With r²SCAN, we obtain for Co3Mn2Ta (Cmmm) a zz component of the Ta electric-field-gradient tensor in its principal axis system of -2.67 ×10²¹ V/m², a tantalum electric field gradient (EFG) asymmetry parameter of 0.93, a magnitude of the Ta quadrupole coupling constant of 205 MHz and a max. NQR freq. (Ta) of 39.9 MHz. Calculations on lacunar spinel Ta4GaSe8 with r²SCAN yield an ε_2^inter(3 eV) of 9.1 and an ε_2^inter(5 eV) of 9.5. With r²SCAN, we obtain for InNiMg (Fddd) a ⟨q_Bader⟩(Mg) of 1.49 e, a ⟨q_Bader⟩(Ni) of -1.34 e and a ⟨q_Bader⟩(In) of -0.15 e. With r²SCAN, we obtain for Sc4SrSi5O17 (P21/m) a calculated energy gap of 5.04 eV. With r2SCAN+rVV10, we obtain for U2NaRb3Se6 (C2/m) a plasma frequency ω_p of 0.35 eV, a root-mean-square Fermi velocity of 1.10 ×10⁵ m/s, a figure of merit ρ_0λ of 457 ×10⁻¹⁶ Ω m², a smallest principal plasma frequency of 0.06 eV, a largest intraband plasma frequency of 0.48 eV and a resistivity–mean free path product along the best axis of 255 ×10⁻¹⁶ Ω m². Calculations on Bi3In7 (Cmmm) with r2SCAN+rVV10 yield a nearest-neighbour spacing d(In–In) of 3.12 Å, a nearest-neighbour spacing d(Bi–Bi) of 3.23 Å and a d_NN(In–Bi) of 3.32 Å. With r2SCAN+rVV10, we obtain for Na2SnGeCl6 (R3) an in-plane electron effective mass m*_ab of 1.3 m0 and a m_e*[001] of 1.1 m0. Calculations on TiPt7Si2 (I4/mmm) with r²SCAN yield a compression modulus of 241 GPa. With r²SCAN, we obtain for GaY2LaC (P4/mmm) an absorption cross section per unit volume of a small sphere in water from 400 to 700 nm of 16 μm²/μm³ and an absorption cross section per unit volume of a small sphere in water from 700 to 1350 nm of 4.3 μm²/μm³. With r2SCAN+U, we obtain for NiZnGeO4 (P4122) a G-modulus of 82.9 GPa, a Young modulus of 218 GPa, a Poisson ratio of 0.31, a crystal density of 6.06 g/cm^3, a hydrostatic bulk modulus of 193 GPa and a universal anisotropy index A^U of 0.59. Calculations on VMnMg2N4 (Pmn21) with r²SCAN yield a stiffness coefficient c44 of 71.9 GPa, a stiffness coefficient c55 of 75.4 GPa and a stiffness coefficient c66 of 44.1 GPa. With r²SCAN, we obtain for Zn3PdY3 (Imm2) a G-modulus of 23.7 GPa, a Young modulus of 64.0 GPa, a Poisson ratio of 0.35, a crystal density of 6.12 g/cm^3, a hydrostatic bulk modulus of 68.0 GPa and a universal anisotropy index A^U of 0.81. With r²SCAN, we obtain for RbK2HgF6 (P21/c) a formation energy of -2.32 eV/atom. Calculations on C14H18Cl2N2O2 (P-1) with r2SCAN+rVV10 yield a compression modulus of 17 GPa. With r2SCAN+U+rVV10, we obtain for MnTlCsCl4 (P21/m) an average electron effective mass of 0.86 m0. As measured, Tl6SeI4 (P4/mnc) has a band gap of 1.86 eV (tetragonal, direct). With r²SCAN, we obtain for thallium selenoiodide (Tl6SeI4) (P4/mnc) a r²SCAN energy gap without spin-orbit interaction of 1.73 eV.